Simulation summary

gaseous cyclo[C(CH2CH3)(SiH3)CHCHCHCH] by PBE0-D3(BJ) => largest Si-H bond distance 1.49 angstrom